Computed values

Crystal; System; Functional; Remark; Result
5-layer stack of WS2 in AbA CaC AbA CaC AcA stacking; stacking written from the bottom layer up, anion sites capitalized; optB86b-vdW; not checked against measurements; "V_2 − V_1 (mean electrostatic potential at each layer's atoms, layers numbered from the bottom) 63.9 mV; V_3 − V_2 (mean electrostatic potential at each layer's atoms, layers numbered from the bottom) -56.2 mV; V_4 − V_3 (mean electrostatic potential at each layer's atoms, layers numbered from the bottom) 56.0 mV; V_5 − V_4 (mean electrostatic potential at each layer's atoms, layers numbered from the bottom) -7.3 mV"
In-Ga-Zn oxide (amorphous, 2:1:1 metal atomic ratio); "Zn atom (bonded to 5 O; to 4 O without the defect; 3.45 Å from the defect) at interstitial H (charge -1; as a hydroxyl; nearest metals In at 2.7 Å, In at 2.8 Å, In at 2.9 Å, Ga at 2.9 Å and Ga at 2.9 Å)"; LAK on r2SCAN geometries; "such values missed their lab check; a learned potential made the glass; metals trap two of the electrons, and in HSE06 such forms are almost never as stable as charge +1; includes a lasting rearrangement of the glass"; electric quadrupole interaction constant C_Q(⁶⁷Zn) -22.2 MHz
wurtzite AlN with Zn on 8.33% of the cation sites and Si on 8.33% of the cation sites; stress-free, one quasi-random Al40Zn4Si4N48 cell; r2SCAN+rVV10; -; "density 3.541 g/cm^3; effective polar phonon frequency (⊥ c) 658 cm⁻¹; effective polar phonon frequency along the c axis 608 cm⁻¹"
In dangling bond (back-bonded to two P and one O) near the HfO2/In-terminated InP(001) interface; 0.9 Å into the InP from interface 2, the lower cation-terminated (001) face of InP against HfO2, total charge +1, reaction: In-H + H in a bond of the channel → bare In + H2; HISS; "one path at one site in one model; the bonds that change differ from those named; the reactants have a lower arrangement; the products have a lower arrangement; not checked against measurements"; energy change of the reaction (products minus reactants) -0.79 eV
amorphous InGaZnO4; "In atom (bonded to 5 O; 3.87 Å from the defect) at interstitial H (charge -1; as H on metal; nearest metals Ga at 1.7 Å, Zn at 1.7 Å, Ga at 3.0 Å, In at 3.3 Å and Ga at 3.4 Å)"; HSE06 on r2SCAN geometries; "such values missed their lab check, which had only other elements; a learned potential made the glass; the structure isn't a minimum in HSE06; usually not the lowest form at this charge"; ¹¹⁵In nuclear quadrupole coupling constant (C_Q) -248 MHz
abstraction ZrCl4(g) + SiH3(g) → ZrCl3(g) + SiH3Cl(g); -; PBE0-D3(BJ)//ωB97X-D3(BJ); the same calculation in ωB97M-V missed its lab check on transition metals' reaction enthalpies; ΔH of reaction at 298 K 26.3 kJ/mol
organosilicate glass (SiCOH) with two methyl groups to three Si (modelled as Si27C18O45H54); reaction Si-O + H2 → Si-H + H-O of one molecule with one Si-O bond, lowest found in a search over such bonds; rev-vdW-DF2 on r2SCAN+rVV10 geometries; "barely checked against measurements; the glass is a bond-switching model; probably about 0.2 eV too low, to judge by coupled cluster on molecules"; transition state energy ETS (referenced to the free gas and pristine glass) 2.35 eV
amorphous SiO2 film surface with an areal OH density of 4.1/nm²; "HfI4 adsorbed on a full inhibitor layer of butylphosphonic acid (bound by BuPO3H2 + OH* → PC4H10O3* + H2O; 3.4 per nm²), surface cell area 1.45 nm²"; r2SCAN+rVV10; "one patch of a glass that a learned potential made; the slab has a lower form"; "shortest Hf–O distance between the molecule and an inhibitor (Hf in the molecule, O in the inhibitor) 1.99 Å; vertical distance of the precursor's Hf above the undisturbed layer's highest heavy atom -3.3 Å; net Bader charge on the adsorbed molecule 0.08 e"